With DFT (r2SCAN), we obtain for an O atom (bonded to 3 Ga; to 2 Ga without the defect; 2.72 Å from the defect) at an O vacancy holding one H (charge +1; as H on metal; the missing O was bonded to 1 In and 2 Ga; nearest metals Ga at 1.8 Å, Ga at 2.0 Å, In at 2.5 Å, In at 3.2 Å and Zn at 3.2 Å) in melt-quenched amorphous InGaZnO4 (quench rate 270 K/ps) (remark: such values missed their lab check; a learned potential made the glass; includes a lasting rearrangement of the glass) a quadrupole coupling C_Q of ¹⁷O of 5.70 MHz and a field-gradient asymmetry η of 0.11.

Calculations on an O atom (bonded to 3 In and 1 Zn; 3.03 Å from the defect) at an O vacancy holding one H (charge -1; as H on metal; the missing O was bonded to 3 In; nearest metals In at 1.8 Å, In at 2.0 Å, In at 2.5 Å, Zn at 2.6 Å and In at 3.6 Å) in amorphous InGaZnO_x (In/Ga/Zn molar ratio 3/1/1) with HSE06 on r2SCAN geometries (remark: such values missed their lab check; a learned potential made the glass; metals trap two of the electrons, and in HSE06 such forms are almost never as stable as charge +1) yield a quadrupole coupling C_Q of ¹⁷O of 2.20 MHz.

With HSE06 on r2SCAN geometries, we obtain for an O atom (neighbours Zn at 2.04 Å (which has 5 O), In at 2.06 Å (5 O), Zn at 2.15 Å (5 O), In at 2.21 Å (5 O); 2.55 Å from the defect) at interstitial H (charge -1; as H on metal; nearest metals In at 1.8 Å, Zn at 1.9 Å, In at 2.5 Å, In at 2.8 Å and Zn at 2.8 Å) in amorphous oxide of In and Zn in the atomic ratio 1:1 (remark: such values missed their lab check; a learned potential made the glass; usually not the lowest form at this charge; the sign means little, as η is near 1) a quadrupole coupling C_Q of ¹⁷O of 2.55 MHz and a field-gradient asymmetry η of 0.90.

With LAK on r2SCAN geometries, we obtain for an O atom (bonded to 3 In; 1.69 Å from the defect) at interstitial H (charge -1; as a hydroxyl; nearest metals In at 2.6 Å, In at 2.6 Å, In at 2.6 Å, In at 2.7 Å and In at 3.4 Å) in amorphous InGaZnO_x (In/Ga/Zn molar ratio 10/1/1) (remark: such values missed their lab check; a learned potential made the glass; it may ionize in a larger cell; metals trap two of the electrons, and in HSE06 such forms are almost never as stable as charge +1; the sign means little, as η is near 1) a quadrupole coupling C_Q of ¹⁷O of 3.74 MHz.

Calculations on an O atom (bonded to 2 In, 1 Ga and 1 Zn at 1.92 to 2.53 Å) in amorphous InGaZnO_x (In/Ga/Zn molar ratio 4/1/1) (pristine structure from quench run 4) with LAK on r2SCAN geometries (remark: such values missed their lab check; a learned potential made the glass) yield a quadrupole coupling C_Q of ¹⁷O of 2.76 MHz.

With r2SCAN with semicore states, we obtain for an O atom (bonded to 3 In and 1 Zn at 1.93 to 2.15 Å) in amorphous InGaZnO_x (In/Ga/Zn molar ratio 3/1/2) (pristine structure from quench run 7) (remark: such values missed their lab check; a learned potential made the glass; the sign means little, as η is near 1) a quadrupole coupling C_Q of ¹⁷O of 0.37 MHz.

With r2SCAN with semicore states, we obtain for an O atom (bonded to 3 Ga at 1.81 to 2.04 Å) in amorphous InGaZnO_x (In/Ga/Zn molar ratio 1/2/1) (pristine structure from quench run 2) (remark: such values missed their lab check; a learned potential made the glass) a quadrupole coupling C_Q of ¹⁷O of 5.53 MHz.

With DFT (r2SCAN), we obtain for an O atom (neighbours Zn at 1.91 Å (which has 3 O), Zn at 2.00 Å (4 O), Zn at 2.01 Å (4 O), In at 2.14 Å (5 O); 3.08 Å from the defect) at an O vacancy (charge +2; the missing O was bonded to 2 In and 2 Zn; nearest metals In at 2.2 Å, Zn at 2.5 Å, Zn at 2.5 Å, In at 2.7 Å and In at 3.2 Å) in amorphous oxide of In and Zn in the atomic ratio 1:3 (remark: such values missed their lab check; a learned potential made the glass) a quadrupole coupling C_Q of ¹⁷O of 2.23 MHz and a field-gradient asymmetry η of 0.60.

Calculations on an O atom (bonded to 1 In, 1 Ga and 1 Zn at 1.82 to 2.23 Å) in amorphous InGaZnO_x (In/Ga/Zn molar ratio 4/2/3) (pristine structure from quench run 2) with HSE06 on r2SCAN geometries (remark: such values missed their lab check; a learned potential made the glass; the sign means little, as η is near 1) yield a quadrupole coupling C_Q of ¹⁷O of -4.99 MHz.

Calculations on an O atom (bonded to 1 In and 2 Zn at 1.91 to 2.14 Å) in amorphous InGaZnO_x (In/Ga/Zn molar ratio 1/1/2) (pristine structure from quench run 4) with DFT (r2SCAN) (remark: such values missed their lab check; a learned potential made the glass) yield a quadrupole coupling C_Q of ¹⁷O of 2.82 MHz and a field-gradient asymmetry η of 0.57.

With DFT (r2SCAN), we obtain for an O atom (bonded to 2 In, 1 Ga and 1 Zn; 3.92 Å from the defect) at interstitial H (charge -1; as a hydroxyl; nearest metals Ga at 2.4 Å, Zn at 2.5 Å, In at 2.6 Å, Zn at 2.7 Å and Ga at 3.1 Å) in amorphous In-Ga-Zn oxide (In:Ga:Zn = 2:1:1) (remark: such values missed their lab check; a learned potential made the glass; metals trap two of the electrons, and in HSE06 such forms are almost never as stable as charge +1; includes a lasting rearrangement of the glass) a quadrupole coupling C_Q of ¹⁷O of 3.69 MHz and a field-gradient asymmetry η of 0.56.